Calculated properties

[HSE06 with spin–orbit coupling] TiSrO3 [No. 74], hole transport: Seebeck coefficient at 600 K and a carrier concentration of 1e+18 cm⁻³ = 808 μV/K, Seebeck coefficient at 600 K and a carrier concentration of 1e+19 cm⁻³ = 610 μV/K, Seebeck coefficient at 600 K and a carrier concentration of 1e+20 cm⁻³ = 412 μV/K, Seebeck coefficient at 600 K and a carrier concentration of 1e+21 cm⁻³ = 218 μV/K
[r²SCAN with spin–orbit coupling] BiSrO3 [No. 15], electrons in the conduction band (remark: The undoped crystal's own electrons and holes change the coefficient by 10 μV/K or more up to 10¹⁸ per cm³ at 900 K, and the second set's often at heavier doping and lower temperature too. Those values hang on the gap, and on giving electrons and holes the same relaxation time. r2SCAN usually makes a gap too narrow. HSE06 gives these bands a gap of 1.29 eV): Seebeck coefficient at 600 K and a carrier concentration of 1e+18 cm⁻³ = -543 μV/K, Seebeck coefficient at 600 K and a carrier concentration of 1e+19 cm⁻³ = -348 μV/K, Seebeck coefficient at 600 K and a carrier concentration of 1e+20 cm⁻³ = -166 μV/K, Seebeck coefficient at 600 K and a carrier concentration of 1e+21 cm⁻³ = -60 μV/K
[HSE06 with spin–orbit coupling] Y3CuSiS7 [P63], electrons: Seebeck coefficient at 600 K and a carrier concentration of 1e+18 cm⁻³ = -600 μV/K, Seebeck coefficient at 600 K and a carrier concentration of 1e+19 cm⁻³ = -402 μV/K, Seebeck coefficient at 600 K and a carrier concentration of 1e+20 cm⁻³ = -209 μV/K, Seebeck coefficient at 600 K and a carrier concentration of 1e+21 cm⁻³ = -41 μV/K
[r²SCAN with spin–orbit coupling] monoclinic ZrO2, electrons in the conduction band: Seebeck coefficient at 600 K and a carrier concentration of 1e+18 cm⁻³ = -709 μV/K, Seebeck coefficient at 600 K and a carrier concentration of 1e+19 cm⁻³ = -510 μV/K, Seebeck coefficient at 600 K and a carrier concentration of 1e+20 cm⁻³ = -314 μV/K, Seebeck coefficient at 600 K and a carrier concentration of 1e+21 cm⁻³ = -137 μV/K
[r²SCAN with spin–orbit coupling] KI [No. 225], hole transport: Seebeck coefficient at 600 K and a carrier concentration of 1e+18 cm⁻³ = 709 μV/K, Seebeck coefficient at 600 K and a carrier concentration of 1e+19 cm⁻³ = 511 μV/K, Seebeck coefficient at 600 K and a carrier concentration of 1e+20 cm⁻³ = 315 μV/K, Seebeck coefficient at 600 K and a carrier concentration of 1e+21 cm⁻³ = 140 μV/K
[HSE06 with spin–orbit coupling] Cs2RbYF6 [Fm-3m], electrons: Seebeck coefficient at 600 K and a carrier concentration of 1e+18 cm⁻³ = -489 μV/K, Seebeck coefficient at 600 K and a carrier concentration of 1e+19 cm⁻³ = -293 μV/K, Seebeck coefficient at 600 K and a carrier concentration of 1e+20 cm⁻³ = -120 μV/K
[r²SCAN with spin–orbit coupling] AlCs3Ge2O7 [No. 15], electrons in the conduction band: Seebeck coefficient at 600 K and a carrier concentration of 1e+18 cm⁻³ = -474 μV/K, Seebeck coefficient at 600 K and a carrier concentration of 1e+19 cm⁻³ = -279 μV/K, Seebeck coefficient at 600 K and a carrier concentration of 1e+20 cm⁻³ = -110 μV/K
[r²SCAN with spin–orbit coupling] PbZnBa [No. 194], hole transport (remark: The undoped crystal's own electrons and holes change the coefficient by 10 μV/K or more up to 10²⁰ per cm³ at 300 K, up to 10²⁰ at 600 K and up to 10²¹ at 900 K, and the second set's often at heavier doping and lower temperature too. Those values, of which some even have their sign reversed, hang on the overlap, and on giving electrons and holes the same relaxation time. r2SCAN can close a real gap. HSE06 gives these bands no gap): Seebeck coefficient at 600 K and a carrier concentration of 1e+18 cm⁻³ = -47 μV/K, Seebeck coefficient at 600 K and a carrier concentration of 1e+19 cm⁻³ = -46 μV/K, Seebeck coefficient at 600 K and a carrier concentration of 1e+20 cm⁻³ = -38 μV/K, Seebeck coefficient at 600 K and a carrier concentration of 1e+21 cm⁻³ = 38 μV/K
[HSE06 with spin–orbit coupling] GaInAg2Te2Se2 [No. 5], electrons in the conduction band: Seebeck coefficient at 600 K and a carrier concentration of 1e+18 cm⁻³ = -298 μV/K, Seebeck coefficient at 600 K and a carrier concentration of 1e+19 cm⁻³ = -129 μV/K, Seebeck coefficient at 600 K and a carrier concentration of 1e+20 cm⁻³ = -43 μV/K
[r²SCAN with spin–orbit coupling] Ba2Ge [No. 62], electrons in the conduction band (remark: The undoped crystal's own electrons and holes change the coefficient by 10 μV/K or more up to 10¹⁸ per cm³ at 300 K, up to 10¹⁹ at 600 K and up to 10²⁰ at 900 K, and the second set's often at heavier doping and lower temperature too. Those values hang on the gap, and on giving electrons and holes the same relaxation time. r2SCAN usually makes a gap too narrow. HSE06 gives these bands a gap of 0.33 eV): Seebeck coefficient at 600 K and a carrier concentration of 1e+18 cm⁻³ = -52 μV/K, Seebeck coefficient at 600 K and a carrier concentration of 1e+19 cm⁻³ = -188 μV/K, Seebeck coefficient at 600 K and a carrier concentration of 1e+20 cm⁻³ = -117 μV/K, Seebeck coefficient at 600 K and a carrier concentration of 1e+21 cm⁻³ = -55 μV/K
[r²SCAN with spin–orbit coupling] TiNa2O3 [No. 15], electrons in the conduction band: Seebeck coefficient at 600 K and a carrier concentration of 1e+18 cm⁻³ = -764 μV/K, Seebeck coefficient at 600 K and a carrier concentration of 1e+19 cm⁻³ = -566 μV/K, Seebeck coefficient at 600 K and a carrier concentration of 1e+20 cm⁻³ = -368 μV/K, Seebeck coefficient at 600 K and a carrier concentration of 1e+21 cm⁻³ = -178 μV/K
[HSE06 with spin–orbit coupling] AgScTe2 [P-3m1], electrons: Seebeck coefficient at 600 K and a carrier concentration of 1e+18 cm⁻³ = -493 μV/K, Seebeck coefficient at 600 K and a carrier concentration of 1e+19 cm⁻³ = -452 μV/K, Seebeck coefficient at 600 K and a carrier concentration of 1e+20 cm⁻³ = -262 μV/K, Seebeck coefficient at 600 K and a carrier concentration of 1e+21 cm⁻³ = -107 μV/K